{"formula": "HfSc₂SrO₆", "sg": "#146", "xc": "mBEEF", "V/N [Å3/atom]": 13.1}
{"formula": "SnPb₃S₄", "sg": "#12", "case": "under biaxial strain of +1.5% in the (001) plane", "xc": "optPBE-vdW", "V/N [Å3/atom]": 27.5}